HfNiGe (space group Pnma)
functional: r²SCAN
total magnetic moment per atom: 0.00 μ_B/atom

Zr6Ti12O (space group R-3m)
functional: r²SCAN
total magnetic moment per atom: 0.00 μ_B/atom

Pr₄N₃ (space group No. 166)
functional: r²SCAN
remark: 4f moments left out
total magnetic moment per atom: 0.06 μ_B/atom

LiPu₄Ir₃ (space group No. 229)
functional: r²SCAN
total magnetic moment per atom: 2.51 μ_B/atom